DFT (r2SCAN) predicts that SrFe2AsP [I4mm] has a B/G ratio of 1.65, a longitudinal sound velocity of 4.61 km/s, a transverse sound velocity of 2.67 km/s, a mean sound velocity vm of 2.96 km/s, a Debye temperature θD of 331 K and a κ_min of 0.78 W/(m K).